DFT results

Within r2SCAN meta-GGA, CaLaAg2 in Fm-3m is found to have a lanthanum 5d occupation number per atom of 2.7, an EF-referenced center of mass of the occupied La 5d partial DOS of -1.61 eV, a lanthanum 4f occupation number per atom of 0.1, an EF-referenced center of mass of the occupied La 4f partial DOS of -1.93 eV, a silver 4d occupation number per atom of 9.8 and an EF-referenced center of mass of the occupied Ag 4d partial DOS of -5.05 eV.

Within r2SCAN meta-GGA, Hf4GaC2Sb in P-6m2 is found to have a hafnium 5d occupation number per atom of 3.0, a gallium 4s occupation number per atom of 1.2, an EF-referenced center of mass of the occupied Ga 4s partial DOS of -5.99 eV, a gallium 4p occupation number per atom of 2.2, an EF-referenced center of mass of the occupied Ga 4p partial DOS of -2.20 eV and a carbon 2p occupation number per atom of 3.3.

Within r2SCAN+rVV10, KPd2Se3 in R-3m is found to have a potassium 3p occupation number per atom of 6.0, an occupied K 3p band centre relative to the VBM of -13.80 eV, a palladium 4d occupation number per atom of 8.9, an occupied Pd 4d band centre relative to the VBM of -2.62 eV, a selenium 4p occupation number per atom of 4.5 and an occupied Se 4p band centre relative to the VBM of -2.59 eV.

Within r2SCAN+rVV10, RbCdSbS3 in P21/m is found to have a rubidium 4p occupation number per atom of 6.0, an occupied Rb 4p band centre relative to the VBM of -10.24 eV, a cadmium 4d occupation number per atom of 10, an occupied Cd 4d band centre relative to the VBM of -7.49 eV, an antimony 5s occupation number per atom of 1.9 and an occupied Sb 5s band centre relative to the VBM of -7.72 eV.

Rb4As2S5 in Cm was studied in r2SCAN+rVV10, where its rubidium 4p occupation number per atom equals 6.0, its occupied Rb 4p band centre relative to the VBM equals -10.46 eV, its arsenic 4s occupation number per atom equals 1.7, its occupied As 4s band centre relative to the VBM equals -10.43 eV, its arsenic 4p occupation number per atom equals 2.9 and its sulfur 3p occupation number per atom equals 4.9.

Tl2CaCeSe4 in P2/m was studied in r2SCAN+rVV10, where its thallium 6s occupation number per atom equals 1.9, its occupied Tl 6s band centre relative to the VBM equals -4.49 eV, its thallium 6p occupation number per atom equals 1.0, its cerium 5d occupation number per atom equals 2.1, its cerium 4f occupation number per atom equals 1.0 and its occupied Ce 4f band centre relative to the VBM equals -1.22 eV.

MgV3Ru4 in P4/mmm was studied in r2SCAN meta-GGA, where its vanadium 3d occupation number per atom equals 3.8, its EF-referenced center of mass of the occupied V 3d partial DOS equals -2.94 eV, its ruthenium 4d occupation number per atom equals 7.4 and its EF-referenced center of mass of the occupied Ru 4d partial DOS equals -3.26 eV.

Mn2Cr(PO4)3 in C2/c was studied in r2SCAN+U, where its oxygen 2p occupation number per atom equals 5.1 and its occupied O 2p band centre relative to the VBM equals -3.94 eV.

SnSb6Te10 in R-3m was studied in r2SCAN+rVV10, where its tin 5s occupation number per atom equals 1.9, its occupied Sn 5s band centre relative to the VBM equals -6.37 eV, its tin 5p occupation number per atom equals 2.0, its antimony 5s occupation number per atom equals 1.9, its occupied Sb 5s band centre relative to the VBM equals -9.24 eV and its antimony 5p occupation number per atom equals 2.8.

α-PbO2 in Pbcn was studied in r2SCAN meta-GGA, where its lead 6s occupation number per atom equals 0.9, its EF-referenced center of mass of the occupied Pb 6s partial DOS equals -6.65 eV, its lead 6p occupation number per atom equals 0.9, its EF-referenced center of mass of the occupied Pb 6p partial DOS equals -2.93 eV, its oxygen 2p occupation number per atom equals 4.9 and its EF-referenced center of mass of the occupied O 2p partial DOS equals -1.66 eV.

Fe2Pd5Pt4 in P2/m was studied in r2SCAN meta-GGA, where its iron 3d occupation number per atom equals 6.4, its EF-referenced center of mass of the occupied Fe 3d partial DOS equals -3.62 eV, its palladium 4d occupation number per atom equals 9.3, its EF-referenced center of mass of the occupied Pd 4d partial DOS equals -2.58 eV, its platinum 5d occupation number per atom equals 9.0 and its EF-referenced center of mass of the occupied Pt 5d partial DOS equals -3.29 eV.

Within r2SCAN meta-GGA, Y4Pd2InGe4 in C2/m is found to have an indium 5p occupation number per atom of 2.1, an EF-referenced center of mass of the occupied In 5p partial DOS of -3.01 eV, a germanium 4s occupation number per atom of 1.3, an EF-referenced center of mass of the occupied Ge 4s partial DOS of -8.88 eV, a germanium 4p occupation number per atom of 3.0 and an EF-referenced center of mass of the occupied Ge 4p partial DOS of -2.82 eV.

Li3Mg2SbO6 in C2/m was studied in r2SCAN meta-GGA, where its antimony 5s occupation number per atom equals 0.7, its occupied Sb 5s band centre relative to the VBM equals -7.02 eV, its antimony 5p occupation number per atom equals 1.1, its occupied Sb 5p band centre relative to the VBM equals -3.98 eV, its oxygen 2p occupation number per atom equals 5.3 and its occupied O 2p band centre relative to the VBM equals -1.69 eV.

Within r2SCAN meta-GGA, Rh4Zn3Al in P4/mmm is found to have a rhodium 4d occupation number per atom of 8.7, an EF-referenced center of mass of the occupied Rh 4d partial DOS of -2.18 eV, a zinc 3d occupation number per atom of 10, an EF-referenced center of mass of the occupied Zn 3d partial DOS of -6.76 eV, an aluminum 3p occupation number per atom of 2.1 and an EF-referenced center of mass of the occupied Al 3p partial DOS of -3.98 eV.

Within r2SCAN+U, Ba2NiFe10Sn2O22 in P-3m1 is found to have a tin 5s occupation number per atom of 0.6, an occupied Sn 5s band centre relative to the VBM of -6.67 eV, a tin 5p occupation number per atom of 0.9, an occupied Sn 5p band centre relative to the VBM of -4.17 eV, an oxygen 2p occupation number per atom of 5.2 and an occupied O 2p band centre relative to the VBM of -2.93 eV.

Within r2SCAN+rVV10, C2H8NO3P in P212121 is found to have a carbon 2p occupation number per atom of 3.2, an occupied C 2p band centre relative to the VBM of -3.80 eV, a hydrogen 1s occupation number per atom of 0.6, an occupied H 1s band centre relative to the VBM of -5.09 eV, a phosphorus 3p occupation number per atom of 1.3 and an occupied P 3p band centre relative to the VBM of -4.69 eV.

LaGe in Pnma was studied in r2SCAN meta-GGA, where its lanthanum 5d occupation number per atom equals 2.2, its EF-referenced center of mass of the occupied La 5d partial DOS equals -1.87 eV, its lanthanum 4f occupation number per atom equals 0.1, its EF-referenced center of mass of the occupied La 4f partial DOS equals -1.57 eV, its germanium 4s occupation number per atom equals 1.3 and its EF-referenced center of mass of the occupied Ge 4s partial DOS equals -8.35 eV.

Rb2BiPuSe4 in P2/m was studied in r2SCAN+rVV10, where its rubidium 4p occupation number per atom equals 6.0, its occupied Rb 4p band centre relative to the VBM equals -11.38 eV, its bismuth 6s occupation number per atom equals 2.0, its occupied Bi 6s band centre relative to the VBM equals -10.52 eV, its bismuth 6p occupation number per atom equals 2.2 and its plutonium 6d occupation number per atom equals 2.0.

Within r2SCAN meta-GGA, Ca3AuZn2 in P4/mmm is found to have a gold 5d occupation number per atom of 9.9, an EF-referenced center of mass of the occupied Au 5d partial DOS of -4.67 eV, a zinc 3d occupation number per atom of 10 and an EF-referenced center of mass of the occupied Zn 3d partial DOS of -7.18 eV.

Ag2NiF5 in Pbam was studied in r2SCAN+U, where its silver 4d occupation number per atom equals 9.6, its EF-referenced center of mass of the occupied Ag 4d partial DOS equals -1.63 eV, its nickel 3d occupation number per atom equals 8.1, its EF-referenced center of mass of the occupied Ni 3d partial DOS equals -2.22 eV, its fluorine 2p occupation number per atom equals 5.7 and its EF-referenced center of mass of the occupied F 2p partial DOS equals -3.63 eV.

Within r2SCAN meta-GGA, Ti3Ru in Immm is found to have a titanium 3d occupation number per atom of 2.9, an EF-referenced center of mass of the occupied Ti 3d partial DOS of -1.60 eV, a ruthenium 4d occupation number per atom of 7.4 and an EF-referenced center of mass of the occupied Ru 4d partial DOS of -2.86 eV.

K3YIn2O6 in C2/m was studied in r2SCAN meta-GGA, where its potassium 3p occupation number per atom equals 6.0, its occupied K 3p band centre relative to the VBM equals -12.13 eV, its yttrium 4d occupation number per atom equals 1.2, its occupied Y 4d band centre relative to the VBM equals -2.07 eV, its indium 5s occupation number per atom equals 0.6 and its occupied In 5s band centre relative to the VBM equals -4.06 eV.

Pb2NiCl6 in P21/c was studied in r2SCAN+U+rVV10, where its lead 6s occupation number per atom equals 2.0, its occupied Pb 6s band centre relative to the VBM equals -5.80 eV, its lead 6p occupation number per atom equals 1.2, its nickel 3d occupation number per atom equals 8.3, its occupied Ni 3d band centre relative to the VBM equals -2.97 eV and its chlorine 3p occupation number per atom equals 5.5.

G-phase Zr6Co16Ge7 was studied in r2SCAN meta-GGA, where its germanium 4p occupation number per atom equals 3.2 and its EF-referenced center of mass of the occupied Ge 4p partial DOS equals -4.29 eV.

Within r2SCAN meta-GGA, BaGa2SiO6 in C2/c is found to have a silicon 3p occupation number per atom of 0.9, an occupied Si 3p band centre relative to the VBM of -4.09 eV, an oxygen 2p occupation number per atom of 5.1 and an occupied O 2p band centre relative to the VBM of -2.14 eV.

Within r2SCAN+rVV10, AgPF6 in R-3m is found to have a silver 4d occupation number per atom of 10, an occupied Ag 4d band centre relative to the VBM of -0.16 eV, a phosphorus 3p occupation number per atom of 0.8, an occupied P 3p band centre relative to the VBM of -7.43 eV, a fluorine 2p occupation number per atom of 5.6 and an occupied F 2p band centre relative to the VBM of -4.31 eV.

Within r2SCAN meta-GGA, Sc4RhAl in F-43m is found to have a scandium 3d occupation number per atom of 1.8, an EF-referenced center of mass of the occupied Sc 3d partial DOS of -1.56 eV, a rhodium 4d occupation number per atom of 8.5, an EF-referenced center of mass of the occupied Rh 4d partial DOS of -3.02 eV, an aluminum 3p occupation number per atom of 2.7 and an EF-referenced center of mass of the occupied Al 3p partial DOS of -2.44 eV.

Within r2SCAN+rVV10, CuScSnTe3 in Pnma is found to have a tin 5p occupation number per atom of 1.8, a tellurium 5s occupation number per atom of 1.8, an occupied Te 5s band centre relative to the VBM of -11.46 eV, a tellurium 5p occupation number per atom of 4.6 and an occupied Te 5p band centre relative to the VBM of -2.93 eV.

Within r2SCAN+rVV10, Tl4BiCl7 in C2/m is found to have a chlorine 3p occupation number per atom of 5.4 and an occupied Cl 3p band centre relative to the VBM of -2.03 eV.

Sc2RhPdGa4 in Amm2 was studied in r2SCAN meta-GGA, where its scandium 3d occupation number per atom equals 1.8, its EF-referenced center of mass of the occupied Sc 3d partial DOS equals -1.97 eV, its rhodium 4d occupation number per atom equals 8.4, its EF-referenced center of mass of the occupied Rh 4d partial DOS equals -2.60 eV, its palladium 4d occupation number per atom equals 9.2 and its EF-referenced center of mass of the occupied Pd 4d partial DOS equals -3.82 eV.

Sc3MgGa2 in P-3m1 was studied in r2SCAN meta-GGA, where its scandium 3d occupation number per atom equals 2.0, its EF-referenced center of mass of the occupied Sc 3d partial DOS equals -1.55 eV, its gallium 4s occupation number per atom equals 1.3, its EF-referenced center of mass of the occupied Ga 4s partial DOS equals -6.61 eV, its gallium 4p occupation number per atom equals 2.8 and its EF-referenced center of mass of the occupied Ga 4p partial DOS equals -2.32 eV.

Within r2SCAN+U, Mg4FeO5 in P-1 is found to have an iron 3d occupation number per atom of 6.2, an occupied Fe 3d band centre relative to the VBM of -3.52 eV, an oxygen 2p occupation number per atom of 5.5 and an occupied O 2p band centre relative to the VBM of -4.04 eV.